ωB97M-V//ωB97X-D3(BJ) run on gas-phase dissociation Ti(NMe2)3(SMe)⁺ → Ti(NMe2)2(SMe)⁺ (rearranged) + NMe2 (remark: not checked against measurements) finished: dissociation energy D_0 = 2.31 eV
ωB97M-V//ωB97X-D3(BJ) run on gas-phase dissociation AsMe2(tBu)⁺ → AsMe2 + tBu⁺ (remark: not checked against measurements) finished: dissociation energy D_0 = 1.39 eV
ωB97M-V//ωB97X-D3(BJ) run on the gas-phase dissociation MnCp(CO)(NCMe)⁻ (rearranged) → MnCp(CO)⁻ + MeCN, NCMe: acetonitrile (remark: not checked against measurements; a ground state's spin is unsure; the ion may have a lower form; spin-contaminated) finished: dissociation energy D_0 = 0.96 eV
ωB97M-V//ωB97X-D3(BJ) run on the gas-phase dissociation CrO2H(NMe2)⁻ → Cr(O)H(NMe2)⁻ + O (remark: not checked against measurements; unsure, as CCSD(T) disagrees; the double hybrid and the other functionals disagree) finished: dissociation energy D_0 = 5.43 eV